amorphous In-Ga-Zn oxide (In:Ga:Zn = 1:1:2), Zn atom (bonded to 4 O; 3.55 Å from the defect) at interstitial H (charge +1; as a hydroxyl; nearest metals Zn at 2.4 Å, Zn at 2.6 Å, Zn at 2.9 Å, In at 2.9 Å and In at 3.4 Å)
functional: LAK on r²SCAN geometries
remark: such values missed their lab check; a learned potential made the glass
quadrupole coupling C_Q of ⁶⁷Zn: 28.5 MHz

Ru(0001)-(1×1)-H with H in all fcc hollows, surface Ru atom (bonded to H and 9 Ru, and to O of the adsorbate; level with the adsorbate-free surface's top heavy atom; one of 3 alike) beside adsorbed atomic O, coverage 0.99 per nm²
functional: RPBE ΔSCF on r²SCAN+rVV10 geometries
remark: at best metastable, as a reacted form is lower; a bond of the surface opens
core-level Ru 3d5/2 binding energy (from the Fermi level, calibrated to one measured line): 280.06 eV
core-level Ru 3d5/2 binding-energy shift (relative to the substrate's own line): 0.06 eV

a-Ga-Zn-O (cation ratio Ga:Zn = 1:5), O atom (bonded to 4 Zn; 3.86 Å from the defect) at interstitial H (charge -1; as a hydroxyl; nearest metals Zn at 2.4 Å, Zn at 2.4 Å, Zn at 2.4 Å, Ga at 2.9 Å and Zn at 2.9 Å)
functional: r2SCAN
remark: not checked against measurements; a learned potential made the glass; metals trap two of the electrons, and in HSE06 such forms are almost never as stable as charge +1; without the cell's charged background, about 0.2 eV higher per unit of positive charge; with the core hole its sign may differ
initial-state O 1s binding-energy shift (relative to its element's mean in the defect-free film): 0.49 eV
initial-state O 1s binding-energy shift (relative to the same atom without the defect): 0.62 eV

TaH* dissociation to Ta* and H* on the Si-terminated TaSi2(10-12) surface
functional: RPBE//rev-vdW-DF2
remark: this method puts whole depositions too far uphill; the surface itself rearranges
reaction energy (each species adsorbed separately): 0.12 eV

amorphous InGaZnO4, O atom (bonded to 2 In and 2 Ga; 3.98 Å from the defect) at interstitial H (charge -1; as H on metal; nearest metals Ga at 1.8 Å, In at 2.0 Å, Ga at 2.9 Å, In at 2.9 Å and In at 3.0 Å)
functional: HSE06 on r²SCAN geometries
remark: such values missed their lab check; a learned potential made the glass; usually not the lowest form at this charge; the sign means little, as η is near 1
quadrupole coupling C_Q of ¹⁷O: 2.78 MHz

the gas-phase dissociation AlCl(OH)2 → AlCl(OH) + OH
functional: ωB97M-V//ωB97X-D3(BJ)
remark: not checked against measurements
bond dissociation energy at 0 K: 5.51 eV

V_O with added H near the a-Al2O3/a-In3GaZn2O8 interface, 0.4 Å into the amorphous Al2O3 from interface 2
functional: TASK
remark: one site in one model; a metastable level in HSE06; the passivant doesn't stay bonded at the defect; includes a wider rearrangement of the stack; the same calculation in HSE06 missed its lab check
transition level above valence band of amorphous In3GaZn2O8 (+2/+1): 0.15 eV

ZrO2 in the monoclinic P21/c structure, Sn content 3.12% of cation sites, uncompensated oxygen-vacancy content 3.12% of oxygen sites, stress-free, one quasi-random Zr31SnO62 cell
functional: LDA
remark: not checked against measurements
mean static permittivity (at fixed strain): 19.8
mean optical permittivity: 5.59
lowest principal static permittivity (at fixed strain): 16.5
middle principal static permittivity (at fixed strain): 20.8
highest principal static permittivity (at fixed strain): 22.0

indium-doped HfO2 in the polar Pca2_1 phase, In on 18.8% of cation sites with compensating V_O on 4.69% of O sites, stress-free, one quasi-random Hf26In6O61 cell, single domain, axis 1 the long one and 3 along the polarization as counted from fluorite
functional: PBEsol
remark: not checked against measurements
elastic constant C11: 322 GPa
elastic constant C22: 360 GPa
elastic constant C33: 373 GPa
elastic constant C23: 128 GPa
elastic constant C13: 105 GPa
elastic constant C12: 125 GPa

fluorosilicate glass (SiOF) with 7 atomic percent fluorine (model composition Si36F8O68), reaction Si-F + H2O → Si-OH + HF of one molecule with one Si-F bond, at one 1.58 Å bond picked for a low transition state, with the attacked Si bonded to 1 F and 3 O, and the leaving F to 1 Si
functional: r²SCAN+rVV10
remark: not checked against measurements; the glass is a bond-switching model
energy of the molecule beside the bond before it reacts (relative to the free gas and the empty glass): 0.23 eV

solid In(C11H24N3)3 (C11H24N3 has SMILES CCN(CC)C(=NC(C)C)[N-]C(C)C), molecular crystal, space group C2/c, 2 formula units per primitive cell
functional: rev-vdW-DF2
density: 1.185 g/cm³
lattice constant along the unique axis: 12.747 Å

Si(111), with one H on each top Si atom, band of the bend of SiH bonded to three Si (6 modes per cell) at the reacting site after the step Si-H* + MoO2Cl2 → Si-MoO2Cl* + HCl, 1.2 nm² cell
functional: rev-vdW-DF2
remark: not checked against measurements; the product may have lower forms
infrared intensity (per cell, field normal to the surface): 0.3 km/mol